Computed values

| formula | symmetry | functional | result |
|---|---|---|---|
| monoclinic ThPbO4 | P2/c, no. 13 | HSE06+D3 | calculated smallest valence-to-conduction band separation at the same k-point 3.09 eV; calculated SOC-corrected band gap 2.92 eV; mass per unit volume 10.06 g/cm³; energy relative to the most stable decomposition products 50 meV/atom |
| orthorhombic strontium tellurate (SrTeO4) | Pbcn, no. 60 | DFT-HSE06 | calculated smallest valence-to-conduction band separation at the same k-point 4.39 eV; calculated SOC-corrected band gap 4.38 eV |
| rhombohedral TiSi6B4H16F24 | R3, no. 146 | DFT-HSE06 | calculated smallest valence-to-conduction band separation at the same k-point 5.54 eV |
| hexagonal BeGeO3 | P63cm, no. 185 | DFT-HSE06 | calculated smallest valence-to-conduction band separation at the same k-point 5.22 eV; calculated SOC-corrected band gap 5.16 eV |
| monoclinic indium molybdate (In2Mo3O12) | C2/c, no. 15 | DFT-HSE06 | calculated smallest valence-to-conduction band separation at the same k-point 4.42 eV |
| orthorhombic Rb2Te3 | Immm, no. 71 | DFT-HSE06 | calculated smallest valence-to-conduction band separation at the same k-point 1.30 eV |
| hexagonal Ge3Sb2O9 | P63/m, no. 176 | HSEsol | calculated smallest valence-to-conduction band separation at the same k-point 4.87 eV; calculated SOC-corrected band gap 4.54 eV; mass per unit volume 4.83 g/cm³; energy relative to the most stable decomposition products 36 meV/atom |
| tetragonal ordered Sn0.5Si0.5S2 | I-4, no. 82 | DFT-HSE06 | calculated smallest valence-to-conduction band separation at the same k-point 3.44 eV; calculated SOC-corrected band gap 3.38 eV |
| rhombohedral Sr3Te2Br2 | R-3m, no. 166 | DFT-HSE06 | calculated smallest valence-to-conduction band separation at the same k-point 3.78 eV |
| rhombohedral WCuLiO4 | R-3, no. 148 | r2SCAN+U | calculated smallest valence-to-conduction band separation at the same k-point 1.81 eV |
| trigonal MnSbF9 | P-3, no. 147 | DFT-HSE06 | calculated smallest valence-to-conduction band separation at the same k-point 4.85 eV; calculated SOC-corrected band gap 4.84 eV |
| trigonal Ga4Sb3Se4 | P312, no. 149 | DFT-HSE06 | calculated smallest valence-to-conduction band separation at the same k-point 0.75 eV; calculated SOC-corrected band gap 0.63 eV |